Computed values

Pt on Ga's site in wurtzite GaN (space group P63mc) (charge +1, spin 1, about Cs symmetry, nucleus: Ga with 4 N at 1.93 to 1.99 Å, 3.16 Å from the atom with the most spin, mean of 2 alike) was studied in r2SCAN on HSE06 geometries (remark: the ground state is unsure), where its CQ(⁶⁹Ga) equals 17.3 MHz and its site spin magnetisation (Voronoi-cell integration) equals -0.001 electrons. The Li_Ga-Hf_Ga complex in β-Ga2O3 (space group C2/m, #12) (charge +1, spin 1, on the Ga site with 4 O at a mean 1.84 Å and the Ga site with 6 O at a mean 2.00 Å, about C1 symmetry, nucleus: Ga with 6 O at 1.93 to 2.06 Å, 2.01 Å from the atom with the most spin) was studied in HSE06 hybrid DFT, where its CQ(⁶⁹Ga) equals 12.3 MHz, its asymmetry parameter η equals 0.60, its site spin magnetisation (Voronoi-cell integration) equals -0.007 electrons, its PAW-sphere s spin population of the atom equals -0.004 electrons and its atomic p spin population ρp (PAW sphere) equals -0.007 electrons.